With harmonic transition-state theory on RPBE//rev-vdW-DF2, we obtain for the elementary step *NH3 → *NH2 + *H on the Si/Ti-terminated (131) facet of TiSi2 (C54 structure, a < b < c) a log10 of the forward rate constant in s⁻¹ (200 °C) of 2.3, a log10 of the forward rate constant in s⁻¹ (300 °C) of 4.1, a log10 of the forward rate constant in s⁻¹ (400 °C) of 5.3, a log10 of the backward rate constant in s⁻¹ (300 °C, per site at unit coverages) of 7.1 and a log10 of the reaction probability per collision from the gas (300 °C) of -2.6.
Calculations on the decomposition of surface-bound RuOF4 to surface-bound RuOF3 and F on Ru(0001) with 11.8 coadsorbed Si atoms per nm² (1.02 nm² surface supercell) with harmonic transition-state theory on rev-vdW-DF2 (remark: this method missed its lab check on clean surfaces' barriers; the surface itself rearranges; an adsorbed state may be short-lived; it may split as it lands; the layer has a lower arrangement that the search missed; may be too fast, as any rise to the separated fragments isn't counted; further bonds break past the saddle) yield a log10 of the forward rate constant in s⁻¹ (200 °C) of 12.6, a log10 of the forward rate constant in s⁻¹ (300 °C) of 12.7 and a log10 of the forward rate constant in s⁻¹ (400 °C) of 12.8.
With harmonic transition-state theory on r2SCAN+rVV10//rev-vdW-DF2, we obtain for HBr* → Br* + H* bond scission on Al-terminated Al3Ti (110) pre-covered with 8.6 Br nm⁻² (1.4 nm² surface supercell) (remark: the same calculation in rev-vdW-DF2 missed its lab check on clean surfaces' barriers; the surface itself rearranges; the layer rearranges into a lower form than its reference; the layer has a lower arrangement that the search missed; counts from the reactant's rearranged layer; may include a further rebuilding of the surface) a log10 of the forward rate constant in s⁻¹ (200 °C) of 1.8, a log10 of the forward rate constant in s⁻¹ (300 °C) of 3.5 and a log10 of the forward rate constant in s⁻¹ (400 °C) of 4.6.
With harmonic transition-state theory on r2SCAN+rVV10//rev-vdW-DF2, we obtain for the elementary step CO2* → CO* + O* on CO-precovered Rh(211) (9.4 CO/nm²) (1.07 nm² surface supercell) (remark: the same calculation in rev-vdW-DF2 missed its lab check on clean surfaces' barriers; the slab's lower magnetic state isn't used) a log10 of the forward rate constant in s⁻¹ (200 °C) of -1.5, a log10 of the forward rate constant in s⁻¹ (300 °C) of 0.7, a log10 of the forward rate constant in s⁻¹ (400 °C) of 2.2, a log10 of the backward rate constant in s⁻¹ (300 °C, per site at unit coverages) of 3.7 and a log10 of the reaction probability per collision from the gas (300 °C, if the layer doesn't block it) of -11.4.
With harmonic transition-state theory on optB88-vdW//rev-vdW-DF2, we obtain for the reaction SiHCH3* → SiCH3* + H* on Mo/Si-terminated tetragonal MoSi2(110) (remark: the same calculation in rev-vdW-DF2 missed its lab check on barriers; no saddle was found on the path) a log10 of the forward rate constant in s⁻¹ (200 °C) of 13.0, a log10 of the forward rate constant in s⁻¹ (300 °C) of 13.1, a log10 of the forward rate constant in s⁻¹ (400 °C) of 13.1 and a log10 of the backward rate constant in s⁻¹ (300 °C, per site at unit coverages) of 12.7.
Calculations on the reaction SiH4* → SiH3* + H* on Si-terminated CoSi2(111) precovered with 0.7 iPr-dad per nm² (1.49 nm² cell, iPr-dad: 1,4-diisopropyl-1,4-diazabutadiene) with harmonic transition-state theory on optB88-vdW//rev-vdW-DF2 (remark: the same calculation in rev-vdW-DF2 missed its lab check on clean surfaces' barriers; DFT didn't follow the whole path) yield a log10 of the forward rate constant in s⁻¹ (200 °C) of 7.5, a log10 of the forward rate constant in s⁻¹ (300 °C) of 8.3, a log10 of the forward rate constant in s⁻¹ (400 °C) of 8.8, a log10 of the backward rate constant in s⁻¹ (300 °C, per site at unit coverages) of 2.4 and a log10 of the reaction probability per collision from the gas (300 °C, if the layer doesn't block it) of -2.7.
Calculations on the reaction Mo(CH2CHCH2)Cp(CO)* → MoCp(CO)* + CH2CHCH2* on Mo(321) with harmonic transition-state theory on RPBE//rev-vdW-DF2 (remark: an adsorbate's ring lies on the surface, and has nearly left its metal) yield a log10 of the forward rate constant in s⁻¹ (200 °C) of 8.7, a log10 of the forward rate constant in s⁻¹ (300 °C) of 9.5 and a log10 of the forward rate constant in s⁻¹ (400 °C) of 10.1.
With harmonic transition-state theory on rev-vdW-DF2, we obtain for the surface reaction Ir(CH2CHCH2)3_ads → Ir(CH2CHCH2)2(CH2CCH2)_ads + H_ads on Ir(211) with 5.5 × 10¹⁴ cm⁻² of preadsorbed H (1.82 nm² surface supercell) (remark: this method missed its lab check on clean surfaces' barriers; may be too fast, as any rise to the separated fragments isn't counted) a log10 of the forward rate constant in s⁻¹ (200 °C) of 6.2, a log10 of the forward rate constant in s⁻¹ (300 °C) of 7.3 and a log10 of the forward rate constant in s⁻¹ (400 °C) of 8.1.
With harmonic transition-state theory on RPBE//rev-vdW-DF2, we obtain for the decomposition of adsorbed Co(CO)3(NO) to adsorbed Co(CO)2(NO) and CO over Co/Si-terminated CoSi(100) with 13.7 preadsorbed silicon atoms per square nanometer (1.17 nm² surface supercell) (remark: an adsorbed state may be short-lived; may be too fast, as any rise to the separated fragments isn't counted) a log10 of the forward rate constant in s⁻¹ (200 °C) of 9.0, a log10 of the forward rate constant in s⁻¹ (300 °C) of 9.9 and a log10 of the forward rate constant in s⁻¹ (400 °C) of 10.4.
Calculations on the reaction NiCl2* → NiCl* + Cl* on Ni-terminated δ-Ni2Si(100) (axes b < a < c) precovered with 5.7 Cl per nm² (1.05 nm² surface supercell) with harmonic transition-state theory on RPBE//rev-vdW-DF2 (remark: an adsorbed state may be short-lived; it may split as it lands; the saddle has no imaginary mode on a rigid slab) yield a log10 of the forward rate constant in s⁻¹ (200 °C) of 4.0, a log10 of the forward rate constant in s⁻¹ (300 °C) of 5.5 and a log10 of the forward rate constant in s⁻¹ (400 °C) of 6.6.
Calculations on Ni–ring bond cleavage on Al-terminated NiAl(100) (Ni(cyclo[CCHCHCHCH])(NO)* → Ni(NO)* + cyclo[CCHCHCHCH]*) with harmonic transition-state theory on optB88-vdW//rev-vdW-DF2 (remark: the same calculation in rev-vdW-DF2 missed its lab check on barriers; an adsorbate's ring lies on the surface, and has nearly left its metal; a lower path, on which other bonds change too, may exist) yield a log10 of the forward rate constant in s⁻¹ (200 °C) of 4.6, a log10 of the forward rate constant in s⁻¹ (300 °C) of 6.0 and a log10 of the forward rate constant in s⁻¹ (400 °C) of 7.1.
With harmonic transition-state theory on optB88-vdW//rev-vdW-DF2, we obtain for the reaction CCO* → CO* + C* on Al/Ru-terminated RuAl(110) (remark: the same calculation in rev-vdW-DF2 missed its lab check on barriers) a log10 of the forward rate constant in s⁻¹ (200 °C) of 8.5, a log10 of the forward rate constant in s⁻¹ (300 °C) of 9.3, a log10 of the forward rate constant in s⁻¹ (400 °C) of 9.9 and a log10 of the backward rate constant in s⁻¹ (300 °C, per site at unit coverages) of -0.9.